Computed values

Q: What does r2SCAN+rVV10 give for the reaction [C4H9S]* + MoO2Cl2 → Cl* + [C4H9S]MoO2Cl* at a full inhibitor layer of butanethiol (bound by BuSH + OH* → C4H9S* + H2O; 3.8 per nm²), less one molecule per cell, on hydroxylated monoclinic HfO2(-111), with 2.3 terminal OH and 2.3 bridging OH per nm² (1.31 nm² cell) (remark: not checked against measurements; in the adsorbed product the ligand only bridges to the surface)?
A: The reaction energy before product desorption, relative to the separated reactants is -1.90 eV.